Computed values

Formula & Space group & System & Functional & Remark & Result \\
\hline
Si & Fd$\bar{3}$m & substitutional N on the Si site at a perfect screw dislocation, Burgers vector 1/2⟨110⟩, line along ⟨110⟩, core structure: glide set, reconstructed with a double period, one defect per 15.4 Å of line & r2SCAN meta-GGA & this method missed its lab check; the clean core has a lower form, which was corrected for & E$_{b}$ to the dislocation (E$_{b}$ > 0 attractive), E$_{F}$ − E$_{VBM}$ = 0.21 eV 1.54 eV; E$_{b}$ to the dislocation (E$_{b}$ > 0 attractive), E$_{F}$ − E$_{VBM}$ = 0.57 eV 1.54 eV \\
α-cristobalite SiO2(101) with 4.9 single silanols per nm² & - & C atom (in C6H16HfN2O; bonded to 3 H and C; one of 2 alike) of the adsorbed product of the step O-Hf(NEtMe)3* + O → O-HfO(NEtMe)2* + NEtMe (earlier: Hf(NEtMe)4 binds at O-H and loses NEtMe as HNEtMe), coverage 0.61 per nm² & HSE06 ΔSCF on r²SCAN+rVV10 geometries & its lab check passed, but had no case like this; the product may have lower forms & C 1s core-level binding energy (CLBE, from the surface's pre-adsorption vacuum level, aligned to one measured peak) 290.30 eV \\
bare monoclinic HfO2(001) & - & etch step *HfF2 + HF(g) → *HfF2-F + H (on 1 O), where F is shared with Hf (HF splitting its H-F bond; once the site has reacted with 2 HF), 1.06 nm² cell & HSE06-D3(BJ)//r²SCAN+rVV10 & not checked against measurements; the surface is metastable, as it has a lower form & binding energy of the reactant on the surface before reaction (negative if bound) -0.46 eV \\
MgO & - & complex formed by Ga substituting for Mg and an interstitial H atom (Ga$_{\mathrm{Mg}}$–H$_{\mathrm{i}}$), charge 0, C3v symmetry, local vibrational mode: the 2nd highest of 2, a bend or wag of H across its bond to Ga, 2-fold degenerate & r2SCAN meta-GGA & - & H→D isotope shift of the defect's harmonic vibrational frequency -292.1 cm^-1; harmonic isotopic frequency ratio ω_H/ω$_{D}$ (D substituted for the H atom of the defect) 1.337 \\